First-principles data

formula  system  functional  mean length of its O–Si bonds with the surface prior to the kick [Å]  Bader partial charge on the recoil oxygen atom before it is kicked [e]  average Bader charge on the bonded Si neighbours prior to recoil [e]
β-Si3N4(10-10) surface, modified from bare by replacing 2 N with 3 O (0.8 nm⁻²)  recoil ejection of O from the surface, primary knock-on atom O in the topmost position, 2 O–Si bonds to the slab, directed along the normal toward vacuum, 1.32 nm² cell, 0 K  r²SCAN  1.72  -1.57  3.06